Calculated properties

RPBE on rescaled r2SCAN geometries predicts that an isolated [2-1-10] nanowire with a diameter of 0.94 nm, made of ruthenium (P63/mmc) (14 atoms per unit cell) (remark: functionals differ widely on its moments; its moments gain little, and may vanish with more k-points) has a largest atomic magnetic moment of 0.00 μB. DFT-PBEsol gives decohesion at a (0001) layer of zinc atoms substituting for cobalt in cobalt (P63/mmc) (4.78 Zn atoms/nm² (1 per 4 primitive surface cells), charge-neutral supercell, cleaved between atomic layers 1.98 Å apart) a largest atomic magnetic moment (at a rigid opening of 0.25 Å) of 1.67 μB, a largest atomic magnetic moment (at a rigid opening of 0.45 Å) of 1.71 μB, a largest atomic magnetic moment (at a rigid opening of 0.53 Å) of 1.72 μB, a largest atomic magnetic moment (at a rigid opening of 0.65 Å) of 1.73 μB, a largest atomic magnetic moment (at a rigid opening of 0.9 Å) of 1.74 μB and a largest atomic magnetic moment (at a rigid opening of 1.4 Å) of 1.76 μB. PBEsol on rescaled r2SCAN geometries gives a free-standing 0.63 nm diameter [2-1-10] nanowire of Os (P63/mmc) (6 atoms per repeat) a largest atomic magnetic moment of 0.00 μB. DFT (r2SCAN) predicts that a substrate-free layer, 0.67 nm thick, parallel to the (110) plane of rhodium (Fm-3m) (thickness of 5 atomic planes) (remark: magnetic here, unlike the bulk, perhaps spuriously; functionals differ widely on its moments) has a largest atomic magnetic moment of 0.71 μB, a lowest atomic magnetic moment (negative if opposed to the largest) of 0.06 μB and a net sum of the atomic magnetic moments (per 5-atom cell) of 2.54 μB.